Simulation summary

Q: What does PET-OMat-S (machine-learned potential) give for HfRuCoAl (Imm2)?
A: The volume per atom is 14.5 Å³/atom.